- Ba$_6$PtAg (Amm2): r2SCAN+D3(BJ) mean density of states in a window of roughly ±0.2 eV centred on E$_F$ 1.027 states/eV per atom
- CdAgCl$_3$ (P-31m): DFT-PBEsol static dielectric constant 7.6